Calculated properties

HSE06 run on CoIr3Ti2 (space group Pmn21, #31) (remark: doubtful: it relaxed to a cell whose proportions differ from the given one's by over 8%) finished: density of states within about 0.4 eV of the Fermi level = 0.382 states/eV per atom
HSE06 run on Ga2SSi (space group I-42d, #122), (110) facet, 5.9 Å thin film finished: mean distance to the nearest neighbour = 2.382 Å, distance between the film's outermost nuclei = 5.078 Å, shortest distance between two atoms = 2.339 Å
vdW-DF run on CCrGeMn2 (space group I4/mcm, #140), (100) facet, 7.8 Å thin film finished: density of states within about 0.2 eV of the Fermi level = 0.742 states/eV per atom, spin polarisation near the Fermi level = 7.23 %, largest spin moment on one atom = 3.041 μB
r²SCAN+SOC run on AgBi2Pt (space group P-3m1, #164), (10-10) facet, 11.5 Å thin film finished: work function = 4.1 eV
PBEsol+DMFT run on AsMnMo, (110) film, film thickness ~8 Å, plane indexed on the ordered lattice, Fe replacing the outermost Mn atoms finished: largest lasting moment of a d shell in the paramagnet = 0.169 μB, largest instantaneous moment of a d shell = 1.866 μB, mass enhancement of the quasiparticles = 1.219
PBEsol run on Al2Ga5Sb7 (space group P1, #1), neutral missing Sb atom (site 1 of 4), 28-site supercell finished: mean outward shift of the defect site's first shell of neighbours = -0.557 Å, largest shift of a host atom = 0.762 Å
HSE06 run on Al2Cu2STe3 (space group C2, #5), As atom occupying a Te lattice site (site 1 of 2), 1/12 substitution finished: calculated widest gap near the Fermi level = 1.878 eV, calculated gap between filled and empty levels = 0.000 eV
PBEsol run on Zr8Al2C3N3 (space group P-3m1), B substituting for C (site 1 of 2), 1 in 9 finished: density of states within about 0.4 eV of the Fermi level = 0.312 states/eV per atom
r²SCAN+SOC run on Sr2IrZn (space group R3m), neutral Sr interstitial, 28-atom cell finished: density of states within about 0.4 eV of the Fermi level = 0.601 states/eV per atom
PBEsol run on B2NP (space group R3m, #160), (11-20) facet, 7.3 Å thin film finished: surface energy = 0.6 J/m²
PBEsol+DMFT run on Ag2Cr2S6Sn (space group C2/m, #12) finished: calculated band gap = 1.6 eV
PBEsol run on SeSn4Te3 (space group P2/c, #13) finished: volume = 30 Å³ per atom